Calculated properties

[optB86b-vdW on r2SCAN geometries] Al1 Os1 (space group Pm-3m), Be diffusion by exchange with a vacancy, substituting for Al, as a complex with a vacant Al site (remark: not checked against measurements; in the lowest pair an atom of Os has filled the Al vacancy and left its own site empty): impurity–vacancy binding energy (positive if attractive) = 0.03 eV
[r2SCAN] Nb2N (space group P-31m), Zn migration by the vacancy mechanism, on Nb's site, paired with a vacancy of Nb (remark: not checked against measurements): impurity–vacancy binding energy (positive if attractive) = 0.14 eV
[PBEsol on r2SCAN geometries] Al1 Sc1 (space group Pm-3m), Pd diffusion by exchange with a vacancy, substituting for Sc, as a complex with a vacant Sc site (remark: not checked against measurements; may not be converged with the cell's size): impurity–vacancy binding energy (positive if attractive) = 0.07 eV
[optB86b-vdW on r2SCAN geometries] niobium trialuminide (space group I4/mmm), Ag diffusion by exchange with a vacancy, substituting for Al, as a complex with a vacant Al site (remark: not checked against measurements): impurity–vacancy binding energy (positive if attractive) = -0.16 eV
[r2SCAN] Al1 C1 Ti2 (space group P6_3/mmc), Ca diffusion by exchange with a vacancy, substituting for Al, as a complex with a vacant Al site (remark: not checked against measurements; a structure wasn't relaxed in its final electronic state): impurity–vacancy binding energy (positive if attractive) = 0.02 eV
[RPBE on r2SCAN geometries] tantalum hemicarbide (space group P-3m1), Sb diffusion by exchange with a vacancy, substituting for Ta, as a complex with a vacant Ta site (remark: not checked against measurements): impurity–vacancy binding energy (positive if attractive) = 2.02 eV
[r2SCAN] niobium diboride (space group P6/mmm), Ti diffusion by exchange with a vacancy, substituting for Nb, as a complex with a vacant Nb site (remark: not checked against measurements; the ideal crystal is unstable in this method): impurity–vacancy binding energy (positive if attractive) = 0.00 eV
[RPBE on r2SCAN geometries] cobalt disilicide (space group Fm-3m), Pt diffusion by exchange with a vacancy, starting from Pt_Si + V_Si, lowest-energy pair with Pt moved to the Co site (remark: not checked against measurements; a structure wasn't relaxed in its final electronic state; the host rearranges differently round the pair and the lone vacancy): impurity–vacancy binding energy (positive if attractive) = 0.87 eV
[RPBE on r2SCAN geometries] NbN (space group P-6m2), Y migration by the vacancy mechanism, on Nb's site, paired with a vacancy of Nb (remark: not checked against measurements): impurity–vacancy binding energy (positive if attractive) = 0.73 eV
[r2SCAN] tantalum nitride (space group P-6m2), Be diffusion by exchange with a vacancy, substituting for Ta, as a complex with a vacant Ta site (remark: not checked against measurements; a structure wasn't relaxed in its final electronic state): impurity–vacancy binding energy (positive if attractive) = 1.56 eV
[RPBE on r2SCAN geometries] ditungsten carbide (space group P-31m), Re diffusion by exchange with a vacancy, substituting for W, as a complex with a vacant W site (remark: not checked against measurements): impurity–vacancy binding energy (positive if attractive) = 0.24 eV
[PBEsol on r2SCAN geometries] RhSi (space group Pnma), Pd migration by the vacancy mechanism, on Si's site, paired with a vacancy of Si, axes b < a < c (remark: not checked against measurements): impurity–vacancy binding energy (positive if attractive) = 0.33 eV
[RPBE on r2SCAN geometries] vanadium aluminum carbide (space group P6_3/mmc), Ga diffusion by exchange with a vacancy, substituting for Al, as a complex with a vacant Al site (remark: not checked against measurements): impurity–vacancy binding energy (positive if attractive) = 0.07 eV
[r2SCAN] N3 Nb4 (space group I4/mmm), Li diffusion by exchange with a vacancy, substituting for Nb, as a complex with a vacant Nb site (remark: not checked against measurements): impurity–vacancy binding energy (positive if attractive) = 0.01 eV
[RPBE on r2SCAN geometries] RhAl (space group Pm-3m), In migration by the vacancy mechanism, on Rh's site, paired with a vacancy of Rh (remark: not checked against measurements; may not be converged with the cell's size): impurity–vacancy binding energy (positive if attractive) = 0.25 eV
[RPBE on r2SCAN geometries] titanium monosilicide (space group Pnma), Ta diffusion by exchange with a vacancy, on the Ti site, paired with a V_Ti, axes b < c < a (remark: not checked against measurements): impurity–vacancy binding energy (positive if attractive) = 0.11 eV
[r2SCAN] ZrC (space group Fm-3m), Ge migration by the vacancy mechanism, on C's site, paired with a vacancy of C (remark: not checked against measurements): impurity–vacancy binding energy (positive if attractive) = 0.13 eV
[optB86b-vdW on r2SCAN geometries] ruthenium aluminide (space group Pm-3m), Hf diffusion by exchange with a vacancy, starting from Hf_Ru + V_Ru, lowest-energy pair with Hf moved to the Al site (remark: not checked against measurements; the host rearranges differently round the pair and the lone vacancy): impurity–vacancy binding energy (positive if attractive) = 0.45 eV
[r2SCAN] Al3 Ni2 (space group P-3m1), Ge diffusion by exchange with a vacancy, substituting for Al, as a complex with a vacant Al site (remark: not checked against measurements): impurity–vacancy binding energy (positive if attractive) = 0.25 eV
[PBEsol on r2SCAN geometries] VN (space group P-6m2), Hf migration by the vacancy mechanism, on V's site, paired with a vacancy of V (remark: not checked against measurements; a structure wasn't relaxed in its final electronic state): impurity–vacancy binding energy (positive if attractive) = 0.88 eV
[r2SCAN] dinickel silicide (space group Pnma), Mg diffusion by exchange with a vacancy, substitutional on the Ni site, paired with a Ni vacancy, b < a < c setting (remark: not checked against measurements): impurity–vacancy binding energy (positive if attractive) = 0.30 eV
[r2SCAN] titanium carbide (space group Fm-3m), Sb diffusion by exchange with a vacancy, substituting for Ti, as a complex with a vacant Ti site (remark: not checked against measurements): impurity–vacancy binding energy (positive if attractive) = 1.58 eV
[RPBE on r2SCAN geometries] niobium disilicide (space group P6_222), Ag diffusion by exchange with a vacancy, substituting for Nb, as a complex with a vacant Nb site (remark: not checked against measurements): impurity–vacancy binding energy (positive if attractive) = 0.15 eV
[optB86b-vdW on r2SCAN geometries] molybdenum disilicide (space group I4/mmm), Zr diffusion by exchange with a vacancy, substituting for Mo, as a complex with a vacant Mo site (remark: not checked against measurements; may not be converged with the cell's size): impurity–vacancy binding energy (positive if attractive) = 0.09 eV
[RPBE on r2SCAN geometries] Al1 Ir1 (space group Pm-3m), Ti diffusion by exchange with a vacancy, substituting for Al, as a complex with a vacant Al site (remark: not checked against measurements): impurity–vacancy binding energy (positive if attractive) = 0.06 eV
[optB86b-vdW on r2SCAN geometries] Ru1 Ti1 (space group Pm-3m), K diffusion by exchange with a vacancy, substituting for Ru, as a complex with a vacant Ru site (remark: not checked against measurements): impurity–vacancy binding energy (positive if attractive) = 0.53 eV
[r2SCAN] Al1 N1 Ti2 (space group P6_3/mmc), Au diffusion by exchange with a vacancy, substituting for Al, as a complex with a vacant Al site (remark: not checked against measurements): impurity–vacancy binding energy (positive if attractive) = 0.11 eV
[PBEsol on r2SCAN geometries] molybdenum phosphide (space group P-6m2), In diffusion by exchange with a vacancy, substituting for Mo, as a complex with a vacant Mo site (remark: not checked against measurements; a structure wasn't relaxed in its final electronic state): impurity–vacancy binding energy (positive if attractive) = 0.37 eV
[PBEsol on r2SCAN geometries] nickel monoaluminide (space group Pm-3m), Sc diffusion by exchange with a vacancy, substituting for Al, as a complex with a vacant Al site (remark: not checked against measurements; in the lowest pair an atom of Ni has filled the Al vacancy and left its own site empty): impurity–vacancy binding energy (positive if attractive) = 0.31 eV
[PBEsol on r2SCAN geometries] ruthenium monosilicide (space group Pm-3m), Ga diffusion by exchange with a vacancy, substituting for Ru, as a complex with a vacant Ru site (remark: not checked against measurements; may not be converged with the cell's size): impurity–vacancy binding energy (positive if attractive) = 0.25 eV
[PBEsol on r2SCAN geometries] zirconium disilicide (space group Cmcm), Nb diffusion by exchange with a vacancy, replacing Zr, paired with a vacancy on the Zr sublattice, axis lengths c < a < b (remark: not checked against measurements): impurity–vacancy binding energy (positive if attractive) = 0.24 eV
[optB86b-vdW on r2SCAN geometries] titanium silicon carbide (space group P6_3/mmc), Sc diffusion by exchange with a vacancy, substituting for Si, as a complex with a vacant Si site (remark: not checked against measurements): impurity–vacancy binding energy (positive if attractive) = -0.09 eV